According to DFT-r2SCAN, PbB<sub>2</sub>S<sub>4</sub> in Cccm has a m*<sub>h</sub>,a of 0.42 m0, a hole effective mass along the c axis of 0.49 m0 and a b-axis hole mass m<sub>h</sub>,b of 2.7 m0.